Calculated properties

Task: estimate the DFT (PBEsol) result for Sb_Zr in tetragonal Zr₂Si (#140) (1 in every 16 substituted).
Answer: density of states N(E) averaged over approximately EF ± 0.4 eV 0.555 states/eV per atom